First-principles data

DFT-LDA gives cubic boron arsenide [F-43m] (-1.2% (110) biaxial strain) an energy relative to the unstrained cell of 4.495 meV/atom and a mean in-plane stress, positive in tension of -4.625 GPa. PET-OMat-S+D3(BJ) (machine-learned potential) predicts that brucite H2MgO2 [P-3m1] (+2% (0001) biaxial strain) has an energy relative to the unstrained cell of 3.919 meV/atom and a mean in-plane stress, positive in tension of 3.832 GPa. GFN1-xTB (tight binding) predicts that B2NP [Amm2] (ε_[100] = -1.5%, uniaxial) has an energy relative to the unstrained cell of 3.248 meV/atom and a uniaxial stress, positive in tension of -6.607 GPa. vdW-DF-C09 predicts that sodium hexafluorophosphate [Fm-3m] (biaxially strained by +4.5% in the (001) plane, cell otherwise fixed) has an energy relative to the unstrained cell of 14.06 meV/atom and a mean in-plane stress, positive in tension of 2.962 GPa. DFT-LDA gives C2HfSi [R3m] (+1% (0001) biaxial strain) an energy relative to the unstrained cell of 2.680 meV/atom and a mean in-plane stress, positive in tension of 3.370 GPa. r2SCAN+D4 predicts that rocksalt magnesia (+1.5% [110]/[001] shear strain) has an energy relative to the unstrained cell of 1.021 meV/atom and a shear stress of 2.400 GPa. MACE-MPA-0 (machine-learned potential) predicts that CNNaO [R3m] (+2.4% (0001) biaxial strain) has an energy relative to the unstrained cell of 2.033 meV/atom and a mean in-plane stress, positive in tension of 0.863 GPa. optB86b-vdW predicts that face-centered cubic lithium metal (+2.4% (110) biaxial strain) (remark: doubtful) has an energy relative to the unstrained cell of 1.371 meV/atom. r2SCAN+D3(BJ) predicts that rock-salt NaBr [Fm-3m] (+2% uniaxial strain along [001]) has an energy relative to the unstrained cell of 1.478 meV/atom and a uniaxial stress, positive in tension of 0.919 GPa. DFT (PBEsol) gives tetragonal germania (biaxially strained by -3.6% in the (001) plane, cell otherwise fixed) an energy relative to the unstrained cell of 41.48 meV/atom and a mean in-plane stress, positive in tension of -21.51 GPa. PET-OMat-S (machine-learned potential) gives B3 zinc(II) oxide (-0.75% (001) biaxial strain) an energy relative to the unstrained cell of 0.422 meV/atom and a mean in-plane stress, positive in tension of -0.768 GPa. SevenNet-l3i5 (machine-learned potential) gives 3C-silicon carbide [F-43m] (+3% (110) biaxial strain) an energy relative to the unstrained cell of 25.60 meV/atom and a mean in-plane stress, positive in tension of 12.68 GPa.